Computed values

When Pbcn-phase Hf0.75Zr0.25O2 with Mg substituting 6.25% of the cations, compensated by O vacancies at 3.12% of O sites (zero external stress, random alloy modelled by one Hf23Zr7Mg2O62 SQS) is calculated with r²SCAN+rVV10, the average effective coordination number of Mg is 4.9, the average bond length lav of Mg is 2.030 Å, the average effective coordination number of Hf is 5.7, the average bond length lav of Hf is 2.074 Å, the average effective coordination number of Zr is 5.5 and the average bond length lav of Zr is 2.084 Å. When layered hexagonal (held flat) AlN with Mg on 12.5% of the cation sites and Hf on 12.5% of the cation sites, with the dopants filling adjacent basal planes in turn (stress-free, Al36Mg6Hf6N48 cell) is calculated with r²SCAN+rVV10, the average effective coordination number of Mg is 4.4, the average bond length lav of Mg is 2.006 Å, the average effective coordination number of Al is 4.8, the average bond length lav of Al is 1.988 Å, the average effective coordination number of Hf is 4.6 and the average bond length lav of Hf is 2.036 Å.